* ZnCa3O4 [P4/mmm]: r2SCAN n-type DOS effective mass 0.42 m₀, conduction band effective density of states Nc at 300 K 6.8e+18 cm⁻³, energy difference between the first and second conduction bands 1.13 eV, mh* 1.5 m₀, valence-band density-of-states effective mass 6.6 m₀, effective valence band density of states (300 K) 4.3e+20 cm⁻³
* Ni8Si2Sb [C2/m]: r2SCAN atomic volume 12 Å³ per atom
* Ga3Ru2Sr [Cmcm]: r2SCAN average Bader charge of Sr 1.37 e, average Bader charge of Ru -0.75 e, average Bader charge of Ga 0.04 e
* PrIrP [I41md]: r2SCAN volume-normalised absorption cross-section of a small spherical particle in water over 400–700 nm 18 μm²/μm³, volume-normalised absorption cross-section of a small spherical particle in water over 700–1350 nm 5.9 μm²/μm³
* Gd2I5 [P21/m]: r²SCAN+rVV10 average Bader volume of Gd 20.1 Å3, average Bader volume of I 43.8 Å3
* GaTlP2S7 [C2]: r²SCAN+SOC band gap Eg including spin-orbit coupling (r2SCAN) 2.17 eV
* Mg4ZnGa [R-3m]: r2SCAN interband imaginary permittivity ε″ at 3 eV 11, interband imaginary permittivity ε″ at 5 eV 2.4
* Sr6CaHf(BO3)6 [R-3]: GW (G0W0 from r²SCAN) calculated lowest direct bandgap 7.72 eV, spectral weight of the quasiparticle peak at the VBM 0.79, quasiparticle renormalization factor Z at the CBM 0.85, calculated Eg (with SOC) 7.65 eV, calculated lowest direct energy gap with spin–orbit effects 7.69 eV